First-principles data

crystal  case  method  remark  result
polar orthorhombic (Pca21) HfO2 with Ce on 6.25% of the cation sites  (001) film at -2% biaxial strain, one quasi-random Hf30Ce2O64 cell, lowest unconstrained path found for polarization reversal in 32 formula units  HSE06 on r2SCAN+rVV10 geometries  -  computed electronic band gap (at the transition state) 4.2 eV
non-polar orthorhombic (Pbcn) HfO2 with Ce on 12.5% of the cation sites, with the dopants filling adjacent cation planes in turn, normal to the polar phase's c axis  stress-free, Hf28Ce4O64 cell  r²SCAN  not checked against measurements  computed electronic band gap (counting any defect levels) 2.4 eV
wurtzite GaN with Mg on 8.33% of the cation sites and Nb on 4.17% of the cation sites  stress-free, one quasi-random Ga42Mg4Nb2N48 cell  HSE06 on r2SCAN+rVV10 geometries  this method missed its lab check  computed electronic band gap (counting any defect levels) 3.2 eV
tetragonal polymorph of HfO2 (P42/nmc)  epitaxially strained to the (111) plane of the polar phase at -1% biaxial strain, in its own lowest-energy orientation  DFT-LDA  not checked against measurements  computed electronic band gap 4.5 eV
brookite TiO2 with 1 Al for Ti and 1 Cl for O in 16 formula units  most stable configuration found, fully relaxed cell, P1 symmetry  HSE06 on r2SCAN+rVV10 geometries  not checked against measurements; the brookite cell's phonons weren't tested  computed electronic band gap 4.0 eV
layered hexagonal (held flat) Ga0.75Sc0.25N with Y on 2.08% of the cation sites  stress-free, one quasi-random Ga35Sc12YN48 cell  HSE06 on r2SCAN+rVV10 geometries  this method missed its lab check  computed electronic band gap (counting any defect levels) 2.7 eV
rutile TiO2 with 1 Pb for Ti and 1 O vacancy in 16 formula units  lowest arrangement found, stress-free, space group Cm  DD-PBE0 on r2SCAN+rVV10 geometries  not checked against measurements; the rutile cell is partly reconstructed; the rutile cell can't hold a distortion that may lower it  computed electronic band gap 3.2 eV
polar orthorhombic (Pca21) HfO2 with Yb on 18.8% of the cation sites and compensating vacancies on 4.69% of the O sites  zero stress, one Hf26Yb6O61 special quasirandom structure (SQS)  r²SCAN  not checked against measurements; the polar phase is strongly distorted; a more distorted form of the stress-free polar phase is lower; 4f levels left out  computed electronic band gap (counting any defect levels) 4.5 eV
Mg/Ti co-doped rocksalt GaN with 25% Mg and 25% Ti on the cation sites  zero stress, one Ga24Mg12Ti12N48 special quasirandom structure (SQS)  HSE06 on r2SCAN+rVV10 geometries  this method missed its lab check  computed electronic band gap (counting any defect levels) 2.2 eV
Al-doped tetragonal (P42/nmc) ZrO2 with Al on 6.25% of cation sites and compensating vacancies on 1.56% of O sites  epitaxially strained to the (111) plane of the polar phase at -1% biaxial strain, in its own lowest-energy orientation, single Zr30Al2O63 SQS  HSE06 on r2SCAN+rVV10 geometries  not checked against measurements  computed electronic band gap (counting any defect levels) 5.4 eV
Ca-doped tetragonal (P42/nmc) ZrO2 with Ca on 3.12% of cation sites and compensating vacancies on 1.56% of O sites  epitaxially strained to the (111) plane of the polar phase at -2% biaxial strain, in its own lowest-energy orientation, single Zr31CaO63 SQS  r²SCAN  not checked against measurements; the tetragonal cell is distorted, and is tetragonal only on average  computed electronic band gap (counting any defect levels) 4.5 eV
Ti-alloyed polar Pca2₁ ZrO2 with Ti on 6.25% of cation sites  (111)-oriented film at -2% biaxial strain, single Zr30Ti2O64 special quasirandom structure  HSE06 on r2SCAN+rVV10 geometries  not checked against measurements  computed electronic band gap (counting any defect levels) 4.8 eV
antipolar orthorhombic (Pbca) Hf0.5Zr0.5O2 doped with 12.5 cat.% B, charge-compensated by oxygen vacancies on 3.12% of the O sites  zero stress, one Hf14Zr14B4O62 special quasirandom structure (SQS)  HSE06 on r2SCAN+rVV10 geometries  not checked against measurements  computed electronic band gap (counting any defect levels) 5.2 eV
antipolar Pbca phase of ZrO2 with 6.25% Ge substitution on the cation sublattice  epitaxially strained to the (111) plane of the polar phase at +3% biaxial strain, in its own lowest-energy orientation, single Zr30Ge2O64 SQS  HSE06 on r2SCAN+rVV10 geometries  not checked against measurements  computed electronic band gap (counting any defect levels) 4.9 eV
tetragonal P42/nmc phase of Hf0.5Zr0.5O2 with Gd (6.25% of cation sites) and Sc (6.25% of cation sites), charge-balanced by vacancies on 3.12% of the O sublattice  zero stress, one Hf14Zr14Gd2Sc2O62 special quasirandom structure (SQS)  GGA-PBEsol  not checked against measurements; 4f levels left out  computed electronic band gap (counting any defect levels) 4.0 eV
180° DW on (31-40) in wurtzite-type ZnO  kinked IDB*, kink spacing 3½ cells, migrating by kink motion  r2SCAN+rVV10  not checked against measurements; small changes of the gap are unreliable  computed electronic band gap (of a single domain, on the supercell's k-mesh) 1.2 eV; computed electronic band gap (with the walls, on the supercell's k-mesh) 1.2 eV; valence-band edge shift with respect to the single domain 0.03 eV; conduction-band edge shift relative to a single domain 0.03 eV
antipolar orthorhombic (Pbca) Hf0.5Zr0.5O2 doped with 6.25 cat.% Sc, charge-compensated by oxygen vacancies on 1.56% of the O sites  epitaxially strained to the (001) plane of the polar phase at -1% biaxial strain, in its own lowest-energy orientation, single Hf15Zr15Sc2O63 SQS  HSE06 on r2SCAN+rVV10 geometries  not checked against measurements  computed electronic band gap (counting any defect levels) 5.1 eV
rutile-phase TiO2 containing 1 Ta in place of Ti and 1 N in place of O per 16 formula units  stress-free Cm structure, most stable atomic arrangement found  HSE06 on r2SCAN+rVV10 geometries  not checked against measurements  computed electronic band gap 3.1 eV
layered hexagonal (held flat) GaN with In on 8.33% of the cation sites  stress-free, one quasi-random Ga44In4N48 cell  HSE06 on r2SCAN+rVV10 geometries  this method missed its lab check  computed electronic band gap (counting any defect levels) 2.5 eV
polar orthorhombic ZrO2 (No. 29) with Y on 12.5% of cation sites, filling adjacent cation planes perpendicular to the b axis one after another, and compensating vacancies on 3.12% of O sites  Zr28Y4O62 supercell, cell shape and volume relaxed to zero stress  HSE  not checked against measurements; the polar phase is strongly distorted  computed electronic band gap (counting any defect levels) 5.4 eV
Gd–Si co-doped polar o-phase HfO2 (Pca2_1) with Gd on 6.25% and Si on 3.12% of cation sites, compensated by vacancies on 1.56% of O sites  zero stress, one Hf29Gd2SiO63 special quasirandom structure (SQS)  HSE06 on r2SCAN+rVV10 geometries  not checked against measurements; 4f levels left out  computed electronic band gap (counting any defect levels) 5.6 eV
polar orthorhombic (Pca21) Hf0.5Zr0.5O2 with Ca on 3.12% of the cation sites and compensating vacancies on 1.56% of the O sites  clamped to the polar phase's (111) plane at +1% biaxial strain, in its own lowest orientation, one quasi-random Zr16Hf15CaO63 cell  HSE06 on r2SCAN+rVV10 geometries  not checked against measurements  computed electronic band gap (counting any defect levels) 5.1 eV
(Sr, Sn) co-doped layered hexagonal GaN with 8.33% Sr and 8.33% Sn on the cation sites, layers held flat  zero stress, one Ga40Sr4Sn4N48 special quasirandom structure (SQS)  GGA-PBEsol  the same calculation in HSE06 missed its lab check  computed electronic band gap (counting any defect levels) 0.8 eV
h-BN-like Al0.67Sc0.33N with 50% Ga substitution on the cation sublattice, layers constrained to be planar  zero stress, one Ga24Sc16Al8N48 special quasirandom structure (SQS)  HSE06 on r2SCAN+rVV10 geometries  this method missed its lab check  computed electronic band gap (counting any defect levels) 3.0 eV